According to v2-sregTM, Co7Mo3W2Ta [No. 160] has a net magnetic moment μ of 0.21 μB/atom. According to GGA-PBEsol, lithium oxide [No. 62] (biaxially strained by -1.5% in the (100) plane) has a conduction-band effective mass of 0.80 m₀.